When trimethylgallium adsorbed on a full inhibitor layer of (dimethylamino)trimethylsilane (bound by SiMe3(NMe2) + H* → SiC3H9* + C2H7N; 2.5 per nm²), less one molecule per cell, on a-HfO2 slab with 6.7 surface OH per nm² (surface cell area 1.19 nm²) is calculated with HSE06-D3(BJ)//r²SCAN+rVV10 (remark: not checked against measurements; one patch of a glass that a learned potential made), the molecular adsorption energy (negative if bound) is -1.16 eV.